| Crystal | Symmetry | System | Theory | Result |
|---|---|---|---|---|
| Cu3SbSe4 | Pmn21 | P substituting for Se (site 1 of 3), 1 in 16 | DFT-PBEsol | substitution energy 0.49 eV |
| InGa2BAs4 | R3m | (11-20) surface, 7.8 Å film | DFT (r2SCAN) | electron affinity 4.01 eV |
| NaLi2LaP2 | P-3m1 | (11-20) surface, 10.7 Å film | DFT-PBEsol | electron affinity 2.82 eV |
| BiTaO4 (bismuth tantalate) | P-1, No. 2 | Ge_{Bi} (site 2 of 2), 1 in every 4 substituted | DFT-PBEsol | substitution energy 1.45 eV |